Computed values

Calculations on SrLaAu2 (P4/mmm, No. 123) with r2SCAN yield a quadrupole coupling size (La) of 2.31 MHz, a highest NQR line (La) of 0.494 MHz, a field gradient Vzz (Au) of -4.88 ×10²¹ V/m², a field gradient's asymmetry (Au) of 0.00, a quadrupole coupling size (Au) of 64.5 MHz and a highest NQR line (Au) of 32.3 MHz.
With r2SCAN, we obtain for NbNi5 (F-43m) a Curie temperature of 44 K, a mean field temperature of 79 K, a Curie Weiss temperature of 79 K and a magnon bandwidth of 283 meV.
Calculations on PtAuBi4 (P2_1/c, No. 14) with r2SCAN+rVV10 yield a field gradient Vzz (Pt) of -2.62 ×10²¹ V/m² and a field gradient's asymmetry (Pt) of 0.58.
Calculations on Sc2Pt5Au (Pbam) with r2SCAN yield a field gradient Vzz (Au) of -10.8 ×10²¹ V/m², a field gradient's asymmetry (Au) of 0.04, a quadrupole coupling size (Au) of 142 MHz and a highest NQR line (Au) of 71.2 MHz.
With r2SCAN, we obtain for Sc12Co6In (Im-3, No. 204) a magnon bandwidth of 302 meV.
With r2SCAN, we obtain for Y5Cu (P4/mmm, No. 123) a field gradient Vzz (Cu) of 0.42 ×10²¹ V/m², a field gradient's asymmetry (Cu) of 0.21, a quadrupole coupling size (Cu) of 2.24 MHz and a highest NQR line (Cu) of 1.13 MHz.
Calculations on BaRhTeO6 (P312, No. 149) with r2SCAN yield a rms displacement at 298 K (Ba, c) of 0.079 Å, a rms displacement at 298 K (Ba, perpendicular to c) of 0.102 Å, a rms displacement at 298 K (Rh, c) of 0.080 Å, a rms displacement at 298 K (Rh, perpendicular to c) of 0.065 Å, a rms displacement at 298 K (Te, c) of 0.079 Å and a rms displacement at 298 K (Te, perpendicular to c) of 0.065 Å.
Calculations on the O vacancy (V_O) in Ba2CaUO6 (C2/m, No. 12) (8j site at (0.04, 0.26, 0.31)) with HSE06 (remark: further charges may be stable) yield a transition level above valence band (+2/+1) of 2.32 eV, a transition level below conduction band (+2/+1) of 1.79 eV, a transition level above valence band (+1/0) of 3.09 eV and a transition level below conduction band (+1/0) of 1.03 eV.
With r2SCAN, we obtain for the 197Au nuclear gamma resonance (NGR) spectrum of Ca4Pd2AgAu (R-3m, No. 166) a quadrupole splitting (Au) of 0.11 mm/s.
With r2SCAN+rVV10, we obtain for KHPo (Pm, No. 6) a daylight through a 10 nm film of 85 %.
With r2SCAN, we obtain for the 193Ir Mössbauer spectrum of GdIrGe2 (Immm) a quadrupole splitting (Ir) of -2.74 mm/s and a field gradient Vzz (Ir) of -16.0 ×10²¹ V/m².
Calculations on AgRu(SO4)2 (C2/m, No. 12) (T = 300 K) with r2SCAN yield a median free path (heat carriers) of 2.2 nm and a median lifetime (heat carriers) of 0.96 ps.
Calculations on a B2 LiTl(111)/hexagonal K3Bi(10-10) Schottky contact with r2SCAN+rVV10 with HSE06 band edges (remark: this method failed a lab check: a barrier's change between two metals on one substrate) yield a hole barrier of 0.42 eV.
With r2SCAN + spin-orbit coupling, we obtain for Ca2CrZrO6 (P21/c) an orbital moments (spins along [1 0 0.72], Cr) of -0.041 μB and an orbital moments (spins along [4 0 −1], Cr) of -0.030 μB.
With r2SCAN with HSE06 band edges, we obtain for Co on Zn's site in ZnTa2O6 (P42/mnm) (in the growth that favours it most) (remark: further charges may be stable) a formation energy with Fermi level at valence band top (charge 0) of 0.00 eV.
As measured, CuAlS2 (I-42d) has a band gap of 3.5 eV (chalcopyrite, 298 K). With G0W0@HSE06, we obtain for chalcopyrite copper aluminum disulfide (r2SCAN-optimized structure) a computed band gap of 3.71 eV.